Crystal & Symmetry & Method & Remark & Electron effective mass m* [mₑ] \\
\hline
ScHBrI & No. 160 & r²SCAN+D3(BJ) & - & 1.23 \\
BeZn$_2$CdSe$_4$ & No. 111 & r2SCAN & - & 0.15 \\
Ba2Sc2Ag2SeS5 & Cm & TM & - & 0.53 \\
Cs$_2$ScLuS$_4$ & No. 164 & r²SCAN+D3(BJ)-ATM & - & 0.61 \\
YGa$_4$ScN$_6$ & No. 156 & WC & - & 0.21 \\
SrCaCdI$_6$ & No. 149 & mBEEF & doubtful & 0.60 \\
ordered Pb$_2$Hg$_{0.5}$Zn$_{0.5}$Te$_3$ & No. 156 & PBEsol & - & 0.35 \\
BaSO4 & Cmcm & r²SCAN+D4 & - & 0.51 \\
LiSbF$_6$ & No. 225 & PBEsol & - & 1.02 \\
Na2LiVS2Se2 & P2 & PBEsol & - & 2.19 \\
ordered GaP$_{0.6}$As$_{0.4}$ & No. 44 & PBEsol & - & 0.08 \\
Ga2Al2B3P7 & I-4m2 & PBEsol & doubtful & 0.65 \\
ordered ZnGe$_{0.5}$Si$_{0.5}$N$_2$ & No. 82 & PBEsol+U & - & 0.26 \\
Sr$_2$MgSb$_2$ & No. 36 & mBEEF & - & 0.33 \\
ordered In$_{0.5}$Ga$_{0.5}$S$_{0.25}$Te$_{0.75}$ & No. 156 & TASK & - & 0.21 \\
BaPdS$_2$O$_6$ & No. 15 & vdW-DF3-opt2 & doubtful & 2.81 \\